transition-state theory on r2SCAN+rVV10 predicts that HfCl4 adsorbed on a full inhibitor layer of pyrrole (bound by pyrrole → C4H4N* + ½ H2; 4.0 per nm²) on bare Cu(111) slab (simulation cell cross-section 1.48 nm²) (remark: not checked against measurements; the inhibitors move aside, over an unknown barrier; with estimated vibrations) has a Arrhenius activation energy of molecular desorption (250 °C) of 1.14 eV, a log10 of the prefactor of molecular desorption in s⁻¹ (250 °C) of 16.8, a log10 of the rate constant of molecular desorption in s⁻¹ (150 °C) of 3.2, a log10 of the rate constant of molecular desorption in s⁻¹ (250 °C) of 5.8 and a log10 of the rate constant of molecular desorption in s⁻¹ (350 °C) of 7.6. transition-state theory on r2SCAN+rVV10 (no better than guessing on published processes) gives the initial uptake of HfCl4 after the inhibitor (dimethylamino)trimethylsilane (100 Pa; a layer with a one-molecule gap in each cell wherever it stays) on bare Pt(111) surface relative to amorphous SiO2 with 4.1 OH nm⁻² (precursor partial pressure 10 Pa) (remark: this method missed its lab check on sticking probabilities; first steps on ideal surfaces, not a film's selectivity; one patch of a glass that a learned potential made; the slab has a lower form; this approach missed its lab check on selectivity; uptake on Pt(111) may be too high; uptake on SiO2 may be too high) a log10 of the uptake rate on Pt(111) over that on SiO2 (150 °C) of 1.5 and a log10 of the uptake rate on Pt(111) over that on SiO2 (250 °C) of 2.0. r2SCAN meta-GGA gives cleavage on the (310) plane of RuAl [Pm-3m] (cut between atomic planes 0.94 Å apart, with Ru and Al outermost on both sides) (remark: r2SCAN probably overstates the clean faces' magnetism) a largest atomic magnetic moment (at a rigid opening of 3.6 Å) of 1.08 μB and a largest atomic magnetic moment (rigidly separated, far apart) of 1.06 μB. a mean-field microkinetic model on optB88-vdW//rev-vdW-DF2 (worse than guessing on published processes) predicts that thermal ALD of Mo on Mo(110) from MoCl4, then CH3CH2I, then H2 (doses: 10 Pa for 2 s then 100 Pa for 10 s then 100 Pa for 10 s, with 5 s purges) (remark: this model missed its lab check; no growth of Mo; that may be false, as this functional puts deposition too far uphill) has a net Mo growth per cycle (200 °C) of 0.00 atoms/nm². RPBE//rev-vdW-DF2 gives the reaction HCl* → Cl* + H* on Si-terminated tetragonal MoSi2(112) precovered with 3.2 Cl per nm² (1.24 nm² cell) (remark: not checked against measurements) a reaction energy (each species adsorbed separately) of -1.14 eV. DD-RSH-CAM predicts that the tungsten interstitial in t-HfO2 (remark: this charge state isn't settled) has a distance from the W atom to its nearest neighbour, O (charge +6) of 1.85 Å, a distance from the W atom to its nearest neighbour, O (charge +4) of 2.06 Å and a distance from the W atom to its nearest neighbour, O (charge +2) of 2.11 Å. ωB97M-V//ωB97X-D3(BJ) predicts that the formation of the WHCl2⁺/Cl⁻ ion pair in electron collisions with free WHCl3 molecules (remark: not checked against measurements) has a thermochemical threshold energy at 0 K of 8.86 eV. r2SCAN meta-GGA gives an O atom (neighbours Zn at 1.83 Å (which has 3 O), Zn at 1.87 Å (4 O), Zn at 1.90 Å (3 O); 3.05 Å from the defect) at an O vacancy (charge +1; the missing O was bonded to 1 Ga and 3 Zn; nearest metals Zn at 1.6 Å, Zn at 1.9 Å, Zn at 2.2 Å, Ga at 3.2 Å and Zn at 3.2 Å) in amorphous Ga-Zn oxide (Ga:Zn = 1:2) (remark: a learned potential made the glass; this form is never the stable one in HSE06) a net s spin on the atom (in its PAW sphere) of 0.008 electrons and a net p spin on the atom (in its PAW sphere) of 0.055 electrons. r2SCAN meta-GGA predicts that an O atom (bonded to 2 In and 1 Zn; 3.35 Å from the defect) at an O vacancy (charge +2; the missing O was bonded to 1 In, 1 Ga and 2 Zn; nearest metals Zn at 2.2 Å, In at 2.5 Å, Ga at 2.7 Å, Zn at 3.0 Å and In at 3.5 Å) in melt-quenched amorphous InGaZnO4 (quench rate 3 K/ps) (remark: such values missed their lab check; a learned potential made the glass; includes a lasting rearrangement of the glass) has a quadrupole coupling C_Q of ¹⁷O of 6.34 MHz and a field-gradient asymmetry η of 0.24. r2SCAN+rVV10 predicts that wurtzite Ga0.75Sc0.25N with Al on 8.33% of the cation sites (stress-free, one quasi-random Ga32Sc12Al4N48 cell) (remark: not checked against measurements) has an electromechanical coupling kt² of 8.0 %. GGA-PBEsol gives the band of the Zn-S stretch of SH bonded to Zn (2 modes per cell) on zinc-blende ZnS(110), with one H2S for each top Zn, a third of them split into SH and H (1.2 nm² cell) a harmonic wavenumber (intensity-weighted mean) of 294 cm-1. PBE0-D3(BJ)//ωB97X-D3(BJ) predicts that the gas-phase dissociative electron attachment e⁻ + BBr3(PMe3) → BBr2(PMe3) + Br⁻ (remark: not checked against measurements) has a thermochemical threshold energy at 0 K of 0.59 eV.